Simulation summary

Task: estimate the r2SCAN+rVV10 result for a single Al adatom at an A step (with a square microfacet) of Zn(0001) (remark: this method missed its lab check on metal adatoms; the adatom is metastable, as it's lower once it enters or rearranges the surface).
Answer: adsorption energy of the adatom attached to the step from the lower terrace, free-atom reference (negative = bound) -3.268 eV

Task: estimate the ωB97X-D3(BJ) result for the transition state of the gas-phase ligand metathesis of BBr3 with TiCl4 yielding BBr2Cl and TiBrCl3 (singlet PES, step 1/2).
Answer: imaginary frequency ν‡ (absolute value) 176 cm^-1 and total Hirshfeld charge of the reactant 1 fragment 0.01 e

Task: estimate the PBEsol result for a single Rh adatom at a densely packed step edge of V(110) (remark: the same calculation in r2SCAN+rVV10 missed its lab check on metal adatoms; the adatom is metastable, as it's lower once it enters or rearranges the surface).
Answer: adsorption energy of the adatom attached to the step from the lower terrace, free-atom reference (negative = bound) -7.808 eV

Task: estimate the r2SCAN+rVV10//rev-vdW-DF2 result for the elementary step Si3H8* → SiH3SiH2SiH2* + H* on the Co/Si-terminated CoSi(100) surface precovered by 0.6 iPr-dad nm⁻² (1.56 nm² cell, iPr-dad: 1,4-diisopropyl-1,4-diazabutadiene) (remark: the same calculation in rev-vdW-DF2 missed its lab check on clean surfaces' barriers; the slab's lower magnetic state isn't used; the clean surface's value is doubtful; the clean surface's cell may differ in width).
Answer: ΔΔE_TS (covered − clean, each vs. gas phase) 0.16 eV

Q: What does CCSD(T)//ωB97X-D3(BJ) give for the gas-phase ion-pair formation e⁻ + CoCp(N2) → CoCp⁻ + N2⁺ + e⁻ (remark: not checked against measurements; some of this molecule's thresholds have a large triples correction; a structure keeps a stray imaginary mode)?
A: The thermochemical threshold at 0 K is 15.84 eV.

Task: estimate the DD-PBE0 on HSE06 geometries result for the complex formed by a vacancy on the O sublattice and Mg at the Ti position in rutile (TiO2) (charge -1, spin 1/2, about C1 symmetry, nucleus: Mg with 5 O at 1.95 to 2.04 Å, part of the defect, 3.38 Å from the atom with the most spin).
Answer: C_Q(²⁵Mg) 11.4 MHz and Voronoi spin population of the atom 0.000 electrons

Q: What does r2SCAN+rVV10 give for a slab model of the orthorhombic Pbcn Hf0.5Zr0.5O2 (011) surface (free-standing, 8 cation layers) (Miller indices referred to a 4.9 × 5.7 × 5.2 Å cell, alternating Hf and Zr planes, 3 H2O adsorbed per 38 Å² cell on each surface) (remark: not checked against measurements; sensitive to the arrangement of H)?
A: The relative change in interlayer spacing from the bulk value for cation layers 1 and 2 (layer 1 at the face with the higher vacuum level) is -1.3 %, the relative change in interlayer spacing from the bulk value for cation layers 2 and 3 (layer 1 at the face with the higher vacuum level) is 1.5 %, the relative change in interlayer spacing from the bulk value for cation layers 3 and 4 (layer 1 at the face with the higher vacuum level) is 0.5 %, the relative change in interlayer spacing from the bulk value for cation layers 4 and 5 (layer 1 at the face with the higher vacuum level) is -0.1 %, the relative change in interlayer spacing from the bulk value for cation layers 5 and 6 (layer 1 at the face with the higher vacuum level) is 0.4 % and the relative change in interlayer spacing from the bulk value for cation layers 6 and 7 (layer 1 at the face with the higher vacuum level) is 1.1 %.

Task: estimate the PBE0-D3(BJ)//ωB97X-D3(BJ) result for the gas-phase dissociation TiH(iPr)3 → TiH(iPr)2 + iPr (remark: not checked against measurements).
Answer: bond dissociation energy (BDE) at 0 K 2.17 eV

Task: estimate the RPBE ΔSCF on r2SCAN+rVV10 geometries result for an N atom (in C6H18N3Sn; bonded to 2 C and Sn, and to Al of the surface; one of 2 alike) of reacted Sn(NMe2)4 (split into C6H18N3Sn (on Al) and C2H6N (on Al)) on bare Al(111) (coverage 0.91 per nm²) (remark: its lab check passed, but had no case like this; other products may be lower).
Answer: binding energy of the N 1s photoemission line (zero at the Fermi level, calibrated using one measured line) 398.10 eV

Q: What does HSE06 give for defect complex of N_O and H near the interface of amorphous HfO2 on amorphous In2O3 (depth in a-In2O3 = 0.6 Å, relative to interface 1) (remark: one site in one model; not checked against measurements)?
A: The E_bind of H (isolated-atom reference, positive = stable against loss of the atom), same charge 0 with and without the atom is 4.59 eV.

Q: What does RPBE ΔSCF on r2SCAN+rVV10 geometries give for a surface Pt atom (bonded to 9 Pt, and to Cl of the adsorbate; level with the adsorbate-free surface's top heavy atom; one of 4 alike) beside the adsorbed product of the step SiH2Cl2 → SiH2Cl* + Cl* on adsorbate-free Pt (111) facet (adsorption density 0.94 nm⁻²) (remark: its lab check passed, but had no case like this; the program warned about the relaxation's electronic state; the product may have lower forms)?
A: The binding energy of the Pt 4f7/2 photoemission line (zero at the Fermi level, calibrated using one measured line) is 70.95 eV and the Pt 4f7/2 binding energy shift relative to the substrate peak is -0.11 eV.

Q: What does r2SCAN+rVV10 give for a C atom (in C5H5MgO3; bonded to H, 2 C and Mg) of the adsorbed product of the step O-Mg(C5H5)* + O3 → O-Mg(C5H5O3)* (earlier: MgCp2 binds at O-H and loses Cp as CpH) on hydroxylated MgO(111) (13.1 bridging OH/nm²) (adsorption density 1.09 nm⁻²) (remark: the product may have lower forms)?
A: The C-H bond distance is 1.09 Å, the shortest C–C bond length is 1.46 Å, the longest C-C bond distance is 1.52 Å, the C-Mg bond distance is 2.19 Å and the height above the topmost non-hydrogen atom of the adsorbate-free surface is 3.3 Å.